{"formula": "Fr2NaLi3P2", "sg": "Pm", "xc": "GGA-PBEsol", "remark": "doubtful", "directionally averaged hole effective mass (harmonic mean) [m0]": 0.412}
{"formula": "trigonal strontium metaniobate (SrNb₂O₆)", "sg": "P3̄1m", "xc": "LDA", "remark": "doubtful", "directionally averaged hole effective mass (harmonic mean) [m0]": 3.229}
{"formula": "monoclinic GaAl₃Ba₂Se₈", "sg": "Pm", "xc": "AM05", "directionally averaged hole effective mass (harmonic mean) [m0]": 0.821}
{"formula": "LaBiO3", "sg": "P21/c", "xc": "GGA-PBEsol", "remark": "doubtful", "directionally averaged hole effective mass (harmonic mean) [m0]": 2.235}
{"formula": "Zr6N6TeS2", "sg": "P-31m", "xc": "HISS", "directionally averaged hole effective mass (harmonic mean) [m0]": 0.497, "mixing energy relative to Zr₂N₂Te and Zr₂N₂S in the P3̄m1 structure [meV per atom]": 43.53}
{"formula": "monoclinic HgSb₂SeSCl₂", "sg": "Cm", "xc": "GGA-PBEsol", "remark": "doubtful", "directionally averaged hole effective mass (harmonic mean) [m0]": 0.313}
{"formula": "monoclinic SnBaS₃", "sg": "C2/m", "xc": "GGA-PBEsol", "directionally averaged hole effective mass (harmonic mean) [m0]": 0.998, "median photon energy hν for optical transitions [eV]": 5.427}
{"formula": "monoclinic Au₃AgCa₂Ge₂S₄Se₄", "sg": "P2", "xc": "GGA-PBEsol", "remark": "doubtful: it relaxed to a cell whose proportions differ from the given one's by over 8%", "directionally averaged hole effective mass (harmonic mean) [m0]": 0.514, "mixing energy relative to CaAu₂GeS₂Se₂ and CaAg₂GeS₂Se₂ in the C2 structure [meV per atom]": 4.682}
{"formula": "cubic Cu₃CaSi₄O₁₂", "sg": "Im3̄", "xc": "r²SCAN+rVV10", "directionally averaged hole effective mass (harmonic mean) [m0]": 3.943, "largest local magnetic moment (spin contribution) [μB]": 0.690}
{"formula": "triclinic MoNa₄N₂S₂", "sg": "P1̄", "xc": "r²SCAN", "remark": "doubtful", "directionally averaged hole effective mass (harmonic mean) [m0]": 4.312}
{"formula": "orthorhombic MgCa₄TeS₄", "sg": "Immm", "xc": "r²SCAN", "directionally averaged hole effective mass (harmonic mean) [m0]": 0.519, "Hill shear modulus [GPa]": 37.62, "Hill-averaged Young's modulus [GPa]": 92.60, "Voigt-Reuss-Hill Poisson ratio ν_VRH": 0.231, "longitudinal sound velocity vl (polycrystalline) [km s⁻¹]": 5.918, "S-wave velocity of the polycrystalline material [km s⁻¹]": 3.502}
{"formula": "trigonal NiPt₂Ti₃Si₃", "sg": "P3m1", "xc": "MS-PBEl", "directionally averaged hole effective mass (harmonic mean) [m0]": 2.117}
{"formula": "trigonal PtLaI", "sg": "P3̄m1", "xc": "LDA+SOC", "directionally averaged hole effective mass (harmonic mean) [m0]": 0.664}
{"formula": "monoclinic Pb₂SrCs₂Se₄", "sg": "C2/m", "xc": "BEEF-vdW", "directionally averaged hole effective mass (harmonic mean) [m0]": 1.068}
{"formula": "orthorhombic TlRb₂Br₃", "sg": "Immm", "xc": "TM", "remark": "doubtful", "directionally averaged hole effective mass (harmonic mean) [m0]": 1.208}
{"formula": "H₄NI phase III", "case": "2D slab, 1-layer", "xc": "r²SCAN+D3(BJ)", "directionally averaged hole effective mass (harmonic mean) [m0]": 6.264}
{"formula": "monoclinic ZnMg₃Cd₂O₆", "sg": "Cm", "xc": "GGA-PBEsol", "remark": "doubtful", "directionally averaged hole effective mass (harmonic mean) [m0]": 0.865}
{"formula": "tetragonal ordered CdTe₀.₅Se₀.₅", "sg": "P4̄m2", "xc": "GGA-PBEsol", "directionally averaged hole effective mass (harmonic mean) [m0]": 0.123, "highest zone-center phonon frequency of the computed cell [cm-1]": 173.9, "mixing energy relative to CdSe and CdTe in the F4̄3m structure [meV per atom]": 13.64}
{"formula": "orthorhombic MoSSe", "sg": "Pnnm", "case": "2D slab, 2 layers thick", "xc": "r²SCAN+D3(BJ)", "directionally averaged hole effective mass (harmonic mean) [m0]": 1.203}
{"formula": "Si4SeS3", "sg": "P1", "xc": "r²SCAN+rVV10", "directionally averaged hole effective mass (harmonic mean) [m0]": 0.561, "mixing energy relative to SiSe and SiS in the Cmc21 structure [meV per atom]": 3.116}
{"formula": "tetragonal GaPt₂Zr₂Sb", "sg": "I4̄2d", "xc": "GGA-PBEsol", "directionally averaged hole effective mass (harmonic mean) [m0]": 0.630}
{"formula": "AgNCO", "sg": "P21/m", "case": "sheet, 3 layers", "xc": "r²SCAN+D3(BJ)", "directionally averaged hole effective mass (harmonic mean) [m0]": 1.482}
{"formula": "FrRbK2BrCl3", "sg": "Pm", "xc": "r²SCAN", "remark": "doubtful", "directionally averaged hole effective mass (harmonic mean) [m0]": 2.571}
{"formula": "tetragonal ordered ZnTe₀.₇₅Se₀.₂₅", "sg": "I4mm", "xc": "r²SCAN+rVV10", "directionally averaged hole effective mass (harmonic mean) [m0]": 0.325, "Hill shear modulus [GPa]": 14.94, "Hill-averaged Young's modulus [GPa]": 36.71, "mixing energy relative to ZnTe and ZnSe in the P4/nmm structure [meV per atom]": 6.033, "Voigt-Reuss-Hill Poisson ratio ν_VRH": 0.228}
{"formula": "tetragonal CdZnK₆H₁₀", "sg": "I4̄2m", "xc": "WC", "directionally averaged hole effective mass (harmonic mean) [m0]": 1.864}
{"formula": "CaZnSe2", "sg": "Cmmm", "xc": "WC", "remark": "doubtful", "directionally averaged hole effective mass (harmonic mean) [m0]": 1.701}
{"formula": "orthorhombic Bi₄Ni₂RbCs₃", "sg": "Amm2", "xc": "r²SCAN", "remark": "doubtful", "directionally averaged hole effective mass (harmonic mean) [m0]": 3.152}
{"formula": "monoclinic In₂Se₃S₂", "sg": "Cm", "xc": "MS-PBEl", "directionally averaged hole effective mass (harmonic mean) [m0]": 0.410}
{"formula": "monoclinic tritin tetraoxide (Sn₃O₄)", "sg": "P2₁/c", "xc": "rev-vdW-DF2", "directionally averaged hole effective mass (harmonic mean) [m0]": 2.763}
{"formula": "tetragonal Sr₂Ba₂P₂O", "sg": "I4/mmm", "xc": "LMBJ", "directionally averaged hole effective mass (harmonic mean) [m0]": 0.460}
{"formula": "rhombohedral V₂Nb₂PbO₁₁", "sg": "R3̄m", "xc": "GGA-PBEsol", "directionally averaged hole effective mass (harmonic mean) [m0]": 1.770, "median photon energy hν for optical transitions [eV]": 5.394}
{"formula": "Mg6NiO8", "sg": "Fm-3m", "xc": "SCAN", "directionally averaged hole effective mass (harmonic mean) [m0]": 1.340}